Computed values

1. reaction Zn(C2H5)2(g) + MoO2Cl2(g) → Mo(s) + ZnCl2(g) + C2H6(g) + 2 CO(g) + 2 H2(g): ωB97M-V with measured sublimation enthalpies (remark: this method missed its lab check) 298 K reaction enthalpy -0.57 eV
2. amorphous form of InGaZnO4, Zn atom (bonded to 4 O at 1.91 to 2.11 Å), defect-free, quenched sample 2: HSE06 on r²SCAN geometries (remark: such values missed their lab check; a learned potential made the glass) ⁶⁷Zn NMR quadrupolar coupling parameter C_Q -24.5 MHz
3. amorphous SiO2 with 4.1 OH per nm², etch step (*O)3Si(OH) + HF(g) → (*O)3SiF + H2O(g) (HF replacing OH), at a site where one Si atom starts bonded to O at 1.60, O at 1.63, O at 1.64, O at 1.64 Å, 1.45 nm² cell: r²SCAN+rVV10 (remark: one patch of a glass that a learned potential made; one site of one small amorphous model; the surface is metastable, as it has a lower form) ZPVE correction to the activation barrier from the adsorbed state -0.07 eV, ΔZPE‡ (separated reactants → TS) 0.03 eV, ZPE correction to E_ads before reaction 0.1 eV, ΔZPE of reaction (separated reactants → separated products) 0.01 eV
4. monoclinic HfO2, Na_Hf, in its lowest form at each charge: HSE06 hybrid DFT (remark: not checked against measurements) lowest principal value of the defect elastic dipole, q = -3, Fermi energy at the valence-band maximum (expansion positive) 4.4 eV, middle principal elastic dipole moment at charge -3, Fermi level at VBM (sign convention: positive expands the crystal) 8.9 eV, largest principal value of the elastic dipole tensor in charge state -3 with the Fermi level at the VBM (positive for lattice expansion) 20.4 eV
5. reaction IrHCl2* + H* → IrCl2* + H2* on the Ir(111) surface: r²SCAN+rVV10//rev-vdW-DF2 (remark: this method puts whole depositions too far uphill; a bond is so stretched that an adsorbate may be little more than its pieces) reaction energy with each species adsorbed separately 1.34 eV
6. reaction Cu(hfac)2* + O* → Cu(CF3C(O)CC(CF3)O)(hfac)* + OH* on Cu(111), hfac: hexafluoroacetylacetonate: harmonic transition-state theory on optB88-vdW//rev-vdW-DF2 (remark: the same calculation in rev-vdW-DF2 missed its lab check on barriers) log10 k_fwd (s⁻¹ per site, unit coverages) at 200 °C 5.8, log10 k_fwd (s⁻¹ per site, unit coverages) at 300 °C 7.0, log10 k_fwd (s⁻¹ per site, unit coverages) at 400 °C 7.9, log10(k_rev/s⁻¹) at 300 °C, per site at unit coverages 5.9
7. GaCl3 adsorbed on the clean, buckled-dimer Si(100)-p(2×2) surface, coverage 0.85 per nm², intact: RPBE-D3//r²SCAN+rVV10 (remark: the same calculation in r2SCAN+rVV10 missed its lab check; partly dissociated, with a bond stretched by over 18%; counts from the monomer, though the vapour can be largely dimers; at best metastable, as a reacted form is lower in r2SCAN+rVV10) adsorption energy E_ads (negative = exothermic) -2.30 eV
8. NH2/NH-terminated amorphous Si3N4 (4.3 NH2/nm², 4.3 NH/nm²), reaction N-H* + MoO2(acac)2 → N-MoO(OH)(acac)2* (MoO2(acac)2 = bis(acetylacetonato)dioxomolybdenum), 2.33 nm² cell, gas at 10 Pa: transition-state theory on optB88-vdW//r²SCAN+rVV10 (remark: r2SCAN+rVV10 missed its lab check on sticking probabilities; its edge-sharing tetrahedra may be unusually reactive; one patch of a glass that a learned potential made; the product can fall back, so it assumes a further step that takes 1 s; the slab has a lower form; with estimated vibrations) log10(r_net / s⁻¹) per site at 150 °C, competing reactions neglected -6.0, log10(r_net / s⁻¹) per site at 250 °C, competing reactions neglected -7.8, log10(r_net / s⁻¹) per site at 350 °C, competing reactions neglected -9.2, log10(r_net / s⁻¹) per site at 450 °C, competing reactions neglected -10.1
9. bond scission of adsorbed CH2CHCHCH that gives CHCHCHCH* and H* on ruthenium (0001): RPBE//rev-vdW-DF2 (remark: not checked against measurements) reaction energy with each species adsorbed separately -0.29 eV